GGA-PBEsol predicts that Zn8BN [P3m1] (wavelength: 532, thickness: 10) has a reflectance contrast between polarisations at 532 nm of 5 points.
r²SCAN gives Rb3Cl2 [R-3m] (wavelength: 532, thickness: 10) a reflectance contrast between polarisations at 532 nm of 84 points.